DFT results

We ran DFT-HSE06 on a neutral O vacancy (VO) (site 7 of 9) in NbTiO4 in #8 (36-atom cell) (remark: doubtful: the average over energy may be far from the value at the Fermi level itself, and can even change the other way) and found that its density of electronic states g(E) within roughly 0.4 eV on either side of the Fermi level is 0.274 states/eV per atom. We ran DFT-PBEsol on Bi2U (101) in #129 (7.9 Å film) (remark: not the ground state; doubtful) and found that its workfunction is 4.42 eV. We ran AM05 on As at the Mn position (AsMn) in Heusler Co2MnSi in #225 (1 in 8) and found that its density of electronic states g(E) within roughly 0.4 eV on either side of the Fermi level is 0.439 states/eV per atom, its degree of spin polarisation around E_F is 27.21 %, its net spin magnetization integrated over the cell is 38.08 μB and its highest spin moment of any atom is 3.027 μB. When Pt3RhCa2 in #166 is calculated with SOGGA, the density of electronic states g(E) within roughly 0.4 eV on either side of the Fermi level is 0.527 states/eV per atom. We ran DFT-PBEsol on AgScFr2Cl6 in #225 and found that its bulk modulus B_0 is 32 GPa. We ran DFT-PBEsol on As at the Te position (AsTe) (next to 4 Cd) in Cd3Mg3Se4Te2 in #156 (1 in 8) (remark: doubtful: the moment doesn't fit the electron count, so bands are partly filled on this k-mesh) and found that its net spin magnetization integrated over the cell is 0.556 μB and its highest spin moment of any atom is 0.143 μB. When MoTiNb2C4 (100) in #119 (6.6 Å film) is calculated with DFT-HSE06, the density of electronic states g(E) within roughly 0.2 eV on either side of the Fermi level is 0.387 states/eV per atom. We ran DFT-HSE06 on a neutral Fe-on-Cr antisite (FeCr) in Fe2CrCSn in #123 (30-atom cell) and found that its density of electronic states g(E) within roughly 0.4 eV on either side of the Fermi level is 0.344 states/eV per atom, its degree of spin polarisation around E_F is -22.56 %, its net spin magnetization integrated over the cell is 45.88 μB and its highest spin moment of any atom is 2.807 μB. We ran DFT-r2SCAN on a neutral O vacancy (VO) in InCu6O8Cl in #225 (32-atom cell) and found that its mean outward relaxation of the nearest neighbours around the defect is -0.057 Å and its maximum displacement of a host atom from its unrelaxed position is 0.151 Å. We ran DFT-HSE06 on CrW4Ta3 in #123 and found that its computed electronic band gap is 0.00 eV. We ran vdW-DF on V2SrBa3O8 in #38 and found that its density of electronic states g(E) within roughly 0.4 eV on either side of the Fermi level is 0.348 states/eV per atom and its degree of spin polarisation around E_F is 83.95 %. We ran DFT-PBEsol on Cd at the In position (CdIn) in Fe2CuInSe4 in #121 (1 in 4) and found that its density of electronic states g(E) within roughly 0.4 eV on either side of the Fermi level is 0.677 states/eV per atom, its net spin magnetization integrated over the cell is 0.001 μB and its highest spin moment of any atom is 2.870 μB. When NiSrSi2 in #160 is calculated with optB86b-vdW (remark: doubtful: it includes the strain energy of another functional's geometry), the formation energy is -0.50 eV atom⁻¹. We ran OFR2 on a neutral P vacancy (VP) in GaZn2BaP in #107 (25-atom cell, from the pure elements) (remark: doubtful: it includes the strain energy of another functional's geometry) and found that its formation energy E_f is 2.12 eV. We ran HISS on the (001) surface of ScSe2 in C2/m (10.4 Å film) and found that its computed electronic band gap is 2.22 eV. When CuAu11Sr in #2 is calculated with HISS (remark: doubtful), the density of electronic states g(E) within roughly 0.4 eV on either side of the Fermi level is 0.196 states/eV per atom. We ran BEEF-vdW on Sr2As (100) in #139 (7.1 Å film) (remark: doubtful: it includes the strain energy of another functional's geometry) and found that its E_surf is 0.49 J/m². When HgMg2CdS3Se in #38 is calculated with MS2, the formation energy is -0.93 eV atom⁻¹. When Nb2MgS4 (100) in #58 (14.3 Å film) is calculated with DFT-PBEsol, the workfunction is 4.64 eV. When Zn4Mg5 (100) in #139 (17.5 Å film) is calculated with DFT-HSE06 (remark: doubtful: it includes the strain energy of another functional's geometry), the E_surf is 0.74 J/m². We ran HSE12s+SOC on SnNiRhLaSb (100) in #129 (6.6 Å film) (remark: doubtful) and found that its density of electronic states g(E) within roughly 0.2 eV on either side of the Fermi level is 0.490 states/eV per atom. When Ba at the K position (BaK) (8-fold site) in ZnK3F6 in #87 (1 in 9) is calculated with DFT-HSE06, the density of electronic states g(E) within roughly 0.4 eV on either side of the Fermi level is 0.409 states/eV per atom. We ran DFT-HSE06 on AgS2 in #13 and found that its computed widest gap in the density of states around E_F is 1.284 eV and its computed energy separation between the highest filled and lowest empty states is 0.000 eV. When CrNb3C4 in #221 is calculated with DFT-r2SCAN, the total magnetic moment per atom is 0.31 μB/atom.